With rev-vdW-DF2, we obtain for CH3CH(CH2)CH3 adsorbed on Al-terminated Al3Ta(110) (remark: this method missed its lab check) a formation energy w.r.t. CH$_{4}$(g) + H$_{2}$(g) of 2.07 eV. Calculations on NH2NH adsorbed on Mo(110) precovered with 10.7 F per nm² (1.12 nm² cell) with RPBE//rev-vdW-DF2 (remark: the same calculation in rev-vdW-DF2 missed its lab check on clean surfaces; the layer has a lower arrangement that the search missed) yield a formation energy w.r.t. NH$_{3}$(g) + H$_{2}$(g) of 0.62 eV and a change in adsorbate binding energy from the clean surface (positive = weakened, negative = strengthened) of 0.06 eV. With optB88-vdW//rev-vdW-DF2, we obtain for Ru(CH2CHCHCH2) adsorbed on Ru(10-15) (remark: the same calculation in rev-vdW-DF2 missed its lab check) a ΔE$_{f}$ (vs. Ru(s), CH$_{4}$(g), H$_{2}$(g)) of 2.20 eV. Calculations on SiCl2I adsorbed on Si-terminated NbSi2(10-12) with rev-vdW-DF2 (remark: this method missed its lab check) yield a formation energy relative to HCl(g), SiH$_{4}$(g), HI(g) and H$_{2}$(g) of -3.52 eV.